## a-InZnO (In:Zn = 1:2), O atom (bonded to 1 In and 3 Zn; 2.94 Å from the defect) at an O vacancy holding one H (charge +1; as H on metal; the missing O was bonded to 1 In and 3 Zn; nearest metals Zn at 1.7 Å, Zn at 2.0 Å, Zn at 2.3 Å, In at 2.8 Å and In at 3.1 Å)
HSE06 on r²SCAN geometries results
remark: such values missed their lab check; a learned potential made the glass; includes a lasting rearrangement of the glass
¹⁷O quadrupolar coupling constant C_Q: -1.54 MHz

## amorphous In-Ga-Zn-O (In:Ga:Zn = 5:1:3), O atom (neighbours Ga at 1.84 Å (which has 4 O), Zn at 1.94 Å (4 O), Zn at 2.20 Å (5 O), Zn at 2.40 Å (5 O); 3.26 Å from the defect) at an O vacancy (charge +2; the missing O was bonded to 2 In and 2 Zn; nearest metals Zn at 2.4 Å, In at 2.6 Å, Zn at 2.6 Å, In at 2.7 Å and In at 3.3 Å)
r²SCAN with half a core hole results
remark: such values missed their lab check; a learned potential made the glass; includes a lasting rearrangement of the glass
O K-edge XAS onset shift vs. the same atom in the defect-free structure: -0.31 eV
O K-edge XAS centroid shift vs. the same atom in the defect-free structure: 0.01 eV

## Si<sub>0.5</sub>Ge<sub>0.5</sub>(100)(2×1) with one Cl per dimer atom, etch step (*Si)SiCl3 + Cl(g) → *Si• + SiCl4(g) (Cl• breaking the last Si-Si back bond; once the site has reacted with 2 Cl2), site where one silicon atom initially binds three chlorine atoms at 2.05, 2.06 and 2.06 Å and a second silicon at 2.46 Å, in-plane cell area 1.22 nm²
transition-state theory on HSE06-D3(BJ)//r²SCAN+rVV10 with a ωB97M-V cluster correction results
remark: r2SCAN+rVV10 missed its lab check on barriers; includes the strain of a crowded layer; one random arrangement of the alloy; semilocal DFT tends to lower or remove radicals' barriers; without the halogen atom's spin-orbit coupling
log10 of the rate per vacant site in s⁻¹ for barrier crossing from the gas phase, 1 Torr and 25 °C: -2.4
log10 of the rate per vacant site in s⁻¹ for barrier crossing from the gas phase, 1 Torr and 250 °C: 0.4
log10 of the rate per vacant site in s⁻¹ for barrier crossing from the gas phase, 1 Torr and 600 °C: 2.0

## GaInZnO<sub>4</sub> in R3m, As substituting for In (As<sub>In</sub>), ordered model, q = +2, n<sub>def</sub> = 1×10²⁰ cm⁻³, without phonon-carrier scattering
HSE06 (partly with r²SCAN force constants) + T-matrix and Boltzmann transport results
remark: the same calculation in r2SCAN missed its lab check on dopants that give free carriers; the defect's scattering is probably a little low; the real, disordered material conducts heat much less well
κ<sub>ph</sub>(300 K) along c: 15.4 W/m·K

## single Zn atom adsorbed at an A-type, square-microfaceted step of Al(111)
transition-state theory on RPBE with r²SCAN+rVV10's prefactor results
remark: the same calculation in r2SCAN+rVV10 missed its lab check on barriers
per-path rate constant for interlayer hopping down the step at 25 °C: 4.2e+10 s⁻¹
per-path rate constant for interlayer hopping down the step at 100 °C: 9e+10 s⁻¹

## Ga dangling bond (backed by three As) with Si in place of the Ga near the interface of Al2O3 on In0.5Ga0.5As(110), In<sub>0.5</sub>Ga<sub>0.5</sub>As side, 1.1 Å from interface 1, i.e. the upper (110) face of In<sub>0.5</sub>Ga<sub>0.5</sub>As meeting Al<sub>2</sub>O<sub>3</sub>
TASK results
remark: one site in one model; the same calculation in HSE06 missed its lab check
thermodynamic charge-state transition energy (+1/0) from the valence band top of In<sub>0.5</sub>Ga<sub>0.5</sub>As: 0.24 eV

## α-cristobalite SiO<sub>2</sub>(101) surface with 4.9 single silanol groups per nm², band of the O-H stretch of OH bonded to Si (2 modes per cell) at the reacting site before the step O-SiMe3* + [AlMe2(OiPr)]2 → O-Al2Me3(OiPr)2* + SiMe4 (earlier: SiMe3(NMe2) binds at O-H and loses NMe2 as HNMe2), 1.6 nm² surface cell
r²SCAN+rVV10 results
remark: not checked against measurements
IR intensity per cell with the field normal to the surface: 37 km/mol

## am-HfO<sub>2</sub> with a surface OH concentration of 6.7 per nm², C atom (in C6H18N3Zr; bonded to 3 H and N; one of 6 alike) of the adsorbed product of the step O-H* + Zr(NMe2)4 → O-Zr(NMe2)3* + HNMe2, θ = 0.84 nm⁻²
r²SCAN ΔSCF on r²SCAN+rVV10 geometries results
remark: not checked against measurements; one small patch, and a learned potential made the glass; the product may have lower forms
C 1s chemical shift relative to C bonded to 3 H and N in gaseous tetrakis(dimethylamido)zirconium, averaged over 8 such atoms: -1.25 eV
initial-state part of the C 1s shift (relative to C bonded to 3 H and N in gaseous Zr(NMe2)4, a mean over 8 such atoms): -0.18 eV
final-state effect on the C 1s BE shift relative to C bonded to 3 H and N in gaseous Zr(NMe2)4, an average over 8 such atoms: -1.07 eV

## bare C54-TiSi2(001), surface Ti atom (bonded to 8 Si, and to F of the adsorbate; level with the adsorbate-free surface's top heavy atom) beside intact adsorbed CF3, coverage 0.64 per nm²
RPBE ΔSCF on r²SCAN+rVV10 geometries results
remark: its lab check passed, but had no case like this; the thin slab distorts; the surface is metastable, as it has a lower form
XPS chemical shift of Ti 2p3/2 from the substrate component: 0.55 eV

## amorphous In-Ga-Zn-O (In:Ga:Zn = 2:1:1), Zn atom (bonded to 4 O; 3.19 Å from the defect) at an O vacancy with one H 2.3 Å away (charge -1; as H on metal; the missing O was bonded to 1 In and 2 Ga; the metals nearest to the vacant site are Ga at 1.7 Å, In at 1.7 Å, Ga at 2.2 Å, Zn at 3.2 Å and In at 3.2 Å)
LAK on r²SCAN geometries results
remark: such values missed their lab check; a learned potential made the glass; it may ionize in a larger cell; metals trap two of the electrons, and in HSE06 such forms are almost never as stable as charge +1; the sign means little, as η is near 1
⁶⁷Zn C_Q: -26.3 MHz

## amorphous Ga-Zn oxide (Ga:Zn = 2:1), O atom (bonded to 2 Ga and 1 Zn; 3.71 Å from the defect) at interstitial H (charge -1; as a hydroxyl; nearest metals Ga at 2.4 Å, Ga at 2.4 Å, Ga at 2.7 Å, Zn at 2.8 Å and Ga at 3.1 Å)
HSE06 on r²SCAN geometries results
remark: such values missed their lab check; a learned potential made the glass; metals trap two of the electrons; includes a lasting rearrangement of the glass
¹⁷O quadrupolar coupling constant C_Q: 5.55 MHz

## GaN(10-10) with one NH<sub>2</sub> on each top Ga and one H on each top N, after adsorption of 8.1 HF per nm², 0.99 nm² supercell
RPBE//r²SCAN+rVV10 results
shift of the vacuum level from the unmodified surface, relative to the potential deep in the slab: -0.88 eV